DFT results

Si on Hf's site near the interface of monoclinic HfO2(001) on amorphous SiO2, 0.4 Å into the monoclinic HfO2 from interface 2, at a site bonded to 7 O
functional: r2SCAN
remark: one site in one model; a metastable level in HSE06; includes a wider rearrangement of the stack; not converged with the cell's size; the same calculation in HSE06 missed its lab check
transition level above valence band of monoclinic HfO2 (-1/-2): 4.38 eV